a mean-field microkinetic model on rev-vdW-DF2 (worse than guessing on published processes) gives thermal ALD of Pt on Pt(111) from Pt(CH3)3Cp, then NH3 (doses: 10 Pa for 2 s then 100 Pa for 10 s, with 5 s purges) (remark: this model missed its lab check; the precursor already loosens a ligand as it lands; the model has no sink for the precursor's carbon, so any that stays limits growth; no growth of Pt, with solid C favoured; that may be false, as this functional puts deposition too far uphill) a net Pt GPC at 100 °C of 0.0076 atoms/nm², a net Pt GPC at 200 °C of 0.00 atoms/nm² and a net Pt GPC at 300 °C of 0.00 atoms/nm².